Computed values

Ce2Ru2Al2C (space group C2/m) / PBEsol / shortest distance from Al to its first shell of neighbours 2.459 Å / longest distance from Al to its first shell of neighbours 2.750 Å
WAlO4 (space group C2/m) / HSE06 / shortest distance from Al to its first shell of neighbours 1.886 Å / longest distance from Al to its first shell of neighbours 1.912 Å